Simulation summary

Calculations on the tetragonal CaScAu4 (101) surface (#123) (13.3 Å film) with HSE06 yield a DOS near E_F (about ±0.2 eV) of 0.407 states/eV per atom.
With PBEsol, we obtain for the tetragonal ThCo2P2 (100) surface (#129) (8.0 Å film) a specific surface energy of 1.75 J m⁻².
Calculations on monoclinic YPb2SbO6 (#12) with DD-r²SCANH yield a computed largest E_g near the Fermi energy of 3.948 eV and a computed energy of the lowest unoccupied state relative to the highest occupied state of 3.948 eV.
Calculations on the tetragonal WRu3 (100) surface (#139) (9.5 Å film) with r²SCAN yield a mean nearest-neighbor separation of 2.619 Å, a vertical distance between the film's topmost and bottommost nuclei of 7.562 Å and a smallest interatomic separation of 2.574 Å.
Calculations on the trigonal Ni6Cu3Sn2Sb (10-10) surface (#164) (10.8 Å film) with r²SCAN+rVV10 yield a DOS near E_F (about ±0.2 eV) of 0.612 states/eV per atom.
With r²SCAN, we obtain for the tetragonal Y2Sc2CSb2 (100) surface (#139) (4.4 Å film) a computed band-gap energy of 0.00 eV.
Calculations on the (11-20) surface of La2CoNiO6 (R-3) (5.4 Å film) with r²SCAN yield a mean nearest-neighbor separation of 1.954 Å, a vertical distance between the film's topmost and bottommost nuclei of 4.763 Å and a smallest interatomic separation of 1.763 Å.
With r²SCAN+SOC, we obtain for an Al-for-Si substitution (Al_Si) (site 2 of 4) in tetragonal TaW4Ge2Si8 (#139) (12.5% Al) a DOS near E_F (about ±0.4 eV) of 0.225 states/eV per atom.